Calculated properties

Within transition-state theory on r2SCAN+rVV10, the reaction Hf(NMe2)4 → C8H23HfN4* + H* (by C-H scission; Hf(NMe2)4 = tetrakis(dimethylamido)hafnium) at a full inhibitor layer of 1,3-diisopropylimidazol-2-ylidene (bound by IiPr → C9H15N2* + ½ H2; 1.3 per nm²), less one molecule per cell, on bare W(110) (1.48 nm² cell, gas at 10 Pa) (remark: not checked against measurements; an unconfirmed saddle; with estimated vibrations) is found to have a log10 of the net rate per site in s⁻¹, ignoring competing reactions (150 °C) of 4.1, a log10 of the net rate per site in s⁻¹, ignoring competing reactions (250 °C) of 4.1 and a log10 of the net rate per site in s⁻¹, ignoring competing reactions (350 °C) of 4.0. Within transition-state theory on HSE06-D3(BJ)//r2SCAN+rVV10, the reaction Ru(tmm)(CO)3 → Ru(tmm)(CO)2* + CO (Ru(tmm)(CO)3 = tricarbonyl(trimethylenemethane)ruthenium) at a full inhibitor layer of butanoic acid (bound by nPrCOOH + OH* → C4H7O2* + H2O; 3.4 per nm²), less one molecule per cell, on amorphous SiO2 with 4.1 OH per nm² (1.45 nm² cell, gas at 10 Pa) (remark: not checked against measurements; an unconfirmed saddle; one patch of a glass that a learned potential made; the slab has a lower form; with estimated vibrations) is found to have a log10 of the net rate per site in s⁻¹, ignoring competing reactions (150 °C) of -14.8, a log10 of the net rate per site in s⁻¹, ignoring competing reactions (250 °C) of -12.3 and a log10 of the net rate per site in s⁻¹, ignoring competing reactions (350 °C) of -10.6. The reaction O-H* + HfCp2Cl2 → O-Hf(C5H5)Cl2* + CpH (HfCp2Cl2 = dichlorobis(cyclopentadienyl)hafnium) on TiN(111) + 1 ML O (next-layer N sites) + 1/3 ML H (on O) (0.93 nm² cell, gas at 10 Pa) was studied in transition-state theory on r2SCAN+rVV10 (remark: this method missed its lab check on sticking probabilities; a structure isn't fully relaxed; the path was followed in a higher electronic state; with estimated vibrations), where its log10 of the net rate per site in s⁻¹, ignoring competing reactions (150 °C) equals -11.3, its log10 of the net rate per site in s⁻¹, ignoring competing reactions (250 °C) equals -9.7, its log10 of the net rate per site in s⁻¹, ignoring competing reactions (350 °C) equals -8.6 and its log10 of the net rate per site in s⁻¹, ignoring competing reactions (450 °C) equals -7.8. Within transition-state theory on ωB97M-V//r2SCAN+rVV10, the reaction HfCl4 → HfCl3* + Cl* on bare amorphous HfO2 surface (1.19 nm² cell, gas at 10 Pa) (remark: r2SCAN+rVV10 missed its lab check on sticking probabilities; an unconfirmed saddle; one patch of a glass that a learned potential made; other bonds change too; the adsorbed molecule has a nearly broken bond; the product can fall back, so it assumes a further step that takes 1 s; with estimated vibrations) is found to have a log10 of the net rate per site in s⁻¹, ignoring competing reactions (150 °C) of 2.4, a log10 of the net rate per site in s⁻¹, ignoring competing reactions (250 °C) of 2.0, a log10 of the net rate per site in s⁻¹, ignoring competing reactions (350 °C) of 1.7 and a log10 of the net rate per site in s⁻¹, ignoring competing reactions (450 °C) of 1.5. The reaction Si2Cl6 → Si2Cl5* + Cl* on pristine Cu(111) (0.88 nm² cell, gas at 10 Pa) was studied in transition-state theory on rev-vdW-DF2//r2SCAN+rVV10 (remark: this method missed its lab check on sticking probabilities; a lower, reacted state exists), where its log10 of the net rate per site in s⁻¹, ignoring competing reactions (150 °C) equals -4.2, its log10 of the net rate per site in s⁻¹, ignoring competing reactions (250 °C) equals -3.4, its log10 of the net rate per site in s⁻¹, ignoring competing reactions (350 °C) equals -2.9 and its log10 of the net rate per site in s⁻¹, ignoring competing reactions (450 °C) equals -3.3. The reaction O-H* + Hf(MeCp)2Me(OMe) → O-Hf(MeCp)2(OMe)* + CH4 (Hf(MeCp)2Me(OMe) = methoxo(methyl)bis(methylcyclopentadienyl)hafnium) on amorphous MoO3 with 4.1 OH per nm² (a model of molybdenum's native oxide) (1.46 nm² cell, gas at 10 Pa) was studied in transition-state theory on r2SCAN+rVV10 (remark: this method missed its lab check on sticking probabilities; a lower, reacted state exists; an electron probably moves on adsorption; an upper limit; from a constrained structure, not a true saddle; one patch of a glass that a learned potential made; with estimated vibrations), where its log10 of the net rate per site in s⁻¹, ignoring competing reactions (150 °C) equals -0.8, its log10 of the net rate per site in s⁻¹, ignoring competing reactions (250 °C) equals -1.5, its log10 of the net rate per site in s⁻¹, ignoring competing reactions (350 °C) equals -1.9 and its log10 of the net rate per site in s⁻¹, ignoring competing reactions (450 °C) equals -2.1. The reaction RuO4 → RuO4* (in which the surface's Si-N bond parts) at a full inhibitor layer of CF3COOH (bound by CF3COOH + NH2* → C2O2F3* + NH3; 3.4 per nm²) on non-crystalline Si3N4 with 4.3 surface NH2 and 4.3 surface NH per square nanometer (1.16 nm² cell, gas at 10 Pa) was studied in transition-state theory on rev-vdW-DF2//r2SCAN+rVV10 (remark: not checked against measurements; from a constrained structure, not a true saddle; its edge-sharing tetrahedra may be unusually reactive; one patch of a glass that a learned potential made; the final products' energy is unknown; the slab has a lower form; with estimated vibrations), where its log10 of the net rate per site in s⁻¹, ignoring competing reactions (150 °C) equals -38.6, its log10 of the net rate per site in s⁻¹, ignoring competing reactions (250 °C) equals -31.1 and its log10 of the net rate per site in s⁻¹, ignoring competing reactions (350 °C) equals -25.9. The reaction MoO2(acac)2 → C10H13MoO6* + H* (by C-H scission; MoO2(acac)2 = bis(acetylacetonato)dioxomolybdenum) on pristine Mo(110) (1.54 nm² cell, gas at 10 Pa) was studied in transition-state theory on rev-vdW-DF2//r2SCAN+rVV10 (remark: this method missed its lab check on sticking probabilities; other bonds change too; the adsorbed molecule has a nearly broken bond), where its log10 of the net rate per site in s⁻¹, ignoring competing reactions (150 °C) equals 4.2, its log10 of the net rate per site in s⁻¹, ignoring competing reactions (250 °C) equals 4.1, its log10 of the net rate per site in s⁻¹, ignoring competing reactions (350 °C) equals 4.1 and its log10 of the net rate per site in s⁻¹, ignoring competing reactions (450 °C) equals 4.0. Within transition-state theory on optB88-vdW//r2SCAN+rVV10, the reaction Ru(chd)(CO)3 → Ru(chd)(CO)3* (between the inhibitors; Ru(chd)(CO)3 = tricarbonyl(1,3-cyclohexadiene)ruthenium) at a full inhibitor layer of butanal (bound by butanal → C4H7O* + ½ H2; 3.8 per nm²), less one molecule per cell, on pristine Ru(0001) (1.57 nm² cell, gas at 10 Pa) (remark: not checked against measurements; from a constrained structure, not a true saddle; the inhibitors move aside, over an unknown barrier; the top may be a constrained point on the way into the layer; with estimated vibrations) is found to have a log10 of the net rate per site in s⁻¹, ignoring competing reactions (150 °C) of -2.7, a log10 of the net rate per site in s⁻¹, ignoring competing reactions (250 °C) of -2.9 and a log10 of the net rate per site in s⁻¹, ignoring competing reactions (350 °C) of -3.0. Within transition-state theory on r2SCAN+rVV10, the reaction Ru(tmm)(CO)3 → Ru(tmm)(CO)2* + CO (Ru(tmm)(CO)3 = tricarbonyl(trimethylenemethane)ruthenium) at a full inhibitor layer of butanethiol (bound by BuSH + OH* → C4H9S* + H2O; 3.0 per nm²) on hydroxylated monoclinic ZrO2(-111), with 4.5 bridging OH per nm² (1.33 nm² cell, gas at 10 Pa) (remark: not checked against measurements; a spectator ligand has slipped on or left its metal; an unconfirmed saddle; the separated products may be too high; with estimated vibrations) is found to have a log10 of the net rate per site in s⁻¹, ignoring competing reactions (150 °C) of -14.9, a log10 of the net rate per site in s⁻¹, ignoring competing reactions (250 °C) of -12.0 and a log10 of the net rate per site in s⁻¹, ignoring competing reactions (350 °C) of -10.1. Within transition-state theory on optB88-vdW//r2SCAN+rVV10, the reaction O-H* + Ru(EtCp)2 → O-Ru(EtCp)* + EtCpH (Ru(EtCp)2 = bis(ethylcyclopentadienyl)ruthenium) at a full inhibitor layer of acetic acid (bound by AcOH + OH* → C2H3O2* + H2O; 5.4 per nm²) on a-Al2O3 with an OH site density of 7.2 sites/nm² (1.11 nm² cell, gas at 10 Pa) (remark: not checked against measurements; crowded by its periodic images; from a constrained structure, not a true saddle; one patch of a glass that a learned potential made; the final products' energy is unknown; the reference layer relaxed to a lower form; the slab has a lower form; with estimated vibrations) is found to have a log10 of the net rate per site in s⁻¹, ignoring competing reactions (150 °C) of -62.4, a log10 of the net rate per site in s⁻¹, ignoring competing reactions (250 °C) of -50.9 and a log10 of the net rate per site in s⁻¹, ignoring competing reactions (350 °C) of -43.2. Within transition-state theory on rev-vdW-DF2//r2SCAN+rVV10, the reaction [C5H7O2]* + Ru(EtCp)2 → EtCp* + [C5H7O2]Ru(EtCp)* (Ru(EtCp)2 = bis(ethylcyclopentadienyl)ruthenium) at a full inhibitor layer of acetylacetone (enol) (bound by Hacac + OH* → C5H7O2* + H2O; 3.1 per nm²) on amorphous Ta2O5 with 4.7 OH per nm² (1.27 nm² cell, gas at 10 Pa) (remark: not checked against measurements; a higher saddle may lie on the way; crowded by its periodic images; from a constrained structure, not a true saddle; one patch of a glass that a learned potential made; the constraint may raise the top; the product can fall back, so it assumes a further step that takes 1 s; the slab has a lower form; with estimated vibrations) is found to have a log10 of the net rate per site in s⁻¹, ignoring competing reactions (150 °C) of -47.5, a log10 of the net rate per site in s⁻¹, ignoring competing reactions (250 °C) of -41.4 and a log10 of the net rate per site in s⁻¹, ignoring competing reactions (350 °C) of -37.2.